free-standing h-BN monolayer with one B vacancy and one Ta adatom, at 2% biaxial tensile strain, transition-state structure for through-plane migration across the sheet; r2SCAN+rVV10; energy penalty for distorting the sheet 1.13 eV
isolated Nb atom on free-standing monolayer octahedral (1T) PtSe₂ with one Pt site vacant, transition-state structure for through-plane migration across the sheet; r2SCAN+rVV10; energy penalty for distorting the sheet 2.91 eV
one Ti atom on free-standing monolayer 1H-MoTe2 with one Te vacancy in the upper face, at the transition state for passing through; r2SCAN+rVV10; energy penalty for distorting the sheet 1.02 eV
one Cs atom on free-standing monolayer GaSe with one Se vacancy in the upper face, at the transition state for passing through; r2SCAN+rVV10; energy penalty for distorting the sheet 5.41 eV